GaIr3YGd in R3m / DFT-PBEsol / lowest q = 0 optical phonon frequency ν_opt (minus sign if imaginary): 55.23 cm-1
TiHfO4 in I41/a, on the lattice of TiGeO4 / PBEsol+SOC (remark: without LO-TO splitting) / highest phonon wavenumber at q = 0 (without LO–TO splitting): 852 cm-1
Pt6MoTi in P4/mmm / PET-OMat-S (machine-learned potential) / enthalpy of formation: -0.49 eV/atom
NbCu in P63/mmc / DFT-PBEsol / enthalpy of formation: 0.58 eV/atom
CrTaC in P3m1 / PET-OMat-S (machine-learned potential) / atomic volume: 11.9 Å3/atom
GaBiAg2Te4 in I-4 / DFT-HSE06 (remark: without LO-TO splitting) / highest phonon wavenumber at q = 0 (without LO–TO splitting): 189 cm-1
PbPd2Mn in Fm-3m, biaxially strained by -1.2% in the (001) plane / PBEsol+DMFT / max. long-lived d moment (PM state): 4.024 Bohr magnetons / largest instantaneous d-electron local moment: 4.095 Bohr magnetons
Mn3ZnC in Pm-3m, +1.2% biaxial strain in the (110) plane / DFT-PBEsol / atomic volume: 11.0 Å3/atom
MgBaSe2O6 in R-3 / DFT-PBEsol / enthalpy of formation: -1.82 eV/atom
RhIr5Si4 in C2/m / r²SCAN+SOC (remark: doubtful: it includes the strain energy of another functional's geometry) / mixing energy relative to Ir3Si2 and Rh3Si2 in the P-3m1 structure: -5.797 meV/atom
GaAlIn2Se4 in P1 / DFT-PBEsol (remark: doubtful) / low-frequency dielectric constant: 26.8
Cu2InAlSeS3 in P1 / DFT-PBEsol / transverse wave speed c_T in a polycrystalline solid: 2.526 km s⁻¹ / Debye characteristic temperature from elastic data: 310.3 K